First-principles data

- C, Mo migration by the interstitial mechanism, diamond-cubic, charge 0: RPA+ on r²SCAN's orbitals (remark: At the highest saddle the closed shell isn't the lowest electronic state; r2SCAN's gap at that k-point is only 0.31 eV in one structure, and the RPA is unsure at small gaps) ΔEm for three-dimensional migration 4.30 eV
- monoclinic hafnium dioxide, diffusion of interstitial H, singly positive: DFT (r2SCAN) (remark: this method missed its lab check) activation energy for migration in the (1 0 0) plane 0.53 eV
- rock-salt magnesium monoxide, diffusion of interstitial Ag, singly positive: hybrid DFT (HSE06) (remark: this method missed its lab check) ΔEm for three-dimensional migration 0.12 eV
- ordered ferroelectric hafnium zirconate, diffusion of interstitial Ag, singly positive: DFT (r2SCAN) migration barrier along [1 0 0] 1.24 eV, upper bound on the migration barrier in the (0 1 0) plane 1.30 eV, upper-bound estimate of the three-dimensional migration energy barrier 2.34 eV